{"formula": "YRh₃As₂", "sg": "C2/m, No. 12", "xc": "r²SCAN", "total magnetic moment per atom [Bohr magnetons per atom]": 0.0}
{"formula": "KCuTe", "sg": "P6₃/mmc, No. 194", "xc": "r²SCAN", "total magnetic moment per atom [Bohr magnetons per atom]": 0.0}
{"formula": "La2Bi2O7", "sg": "Fd-3m", "xc": "r²SCAN", "remark": "the magnetic order is undecided", "total magnetic moment per atom [Bohr magnetons per atom]": 0.0}
{"formula": "Ti₃VC₃N", "sg": "R3m, No. 160", "xc": "r²SCAN", "total magnetic moment per atom [Bohr magnetons per atom]": 0.0}
{"formula": "Y5Al2Te2", "sg": "Cmce", "xc": "r²SCAN", "total magnetic moment per atom [Bohr magnetons per atom]": 0.3}
{"formula": "Mg₂VWO₆", "sg": "P1, No. 1", "xc": "r2SCAN+U", "total magnetic moment per atom [Bohr magnetons per atom]": 0.3}
{"formula": "Y₆NiSi₂S₁₄", "sg": "P3, No. 143", "xc": "r²SCAN", "remark": "the magnetic order is undecided", "total magnetic moment per atom [Bohr magnetons per atom]": 0.1}
{"formula": "Mn₂ScO₆", "sg": "P4₂/mnm, No. 136", "xc": "r²SCAN", "total magnetic moment per atom [Bohr magnetons per atom]": 0.1}
{"formula": "C₆O₃N₆", "sg": "P2₁2₁2₁, No. 19", "xc": "r2SCAN+rVV10", "total magnetic moment per atom [Bohr magnetons per atom]": 0.0}
{"formula": "Cd₃BeSe₄", "sg": "P4̄3m, No. 215", "xc": "r2SCAN+rVV10", "total magnetic moment per atom [Bohr magnetons per atom]": 0.0}
{"formula": "AsTeSe₂", "sg": "P1, No. 1", "xc": "rev-vdW-DF2", "total magnetic moment per atom [Bohr magnetons per atom]": 0.0}
{"formula": "orthorhombic antiperovskite Ba₃GeO", "xc": "r2SCAN+rVV10", "total magnetic moment per atom [Bohr magnetons per atom]": 0.0}
{"formula": "AgMg₂GaTe₄", "sg": "I4̄, No. 82", "xc": "r²SCAN", "total magnetic moment per atom [Bohr magnetons per atom]": 0.0}
{"formula": "LiNbO3-type magnesium metastannate", "xc": "HSE", "total magnetic moment per atom [Bohr magnetons per atom]": 0.0}
{"formula": "SrZnSe₂", "sg": "Pmn2₁, No. 31", "xc": "r2SCAN+rVV10", "total magnetic moment per atom [Bohr magnetons per atom]": 0.0}
{"formula": "trivanadium silicide (V₃Si)", "sg": "P4₂/n, No. 86", "xc": "r²SCAN", "total magnetic moment per atom [Bohr magnetons per atom]": 0.0}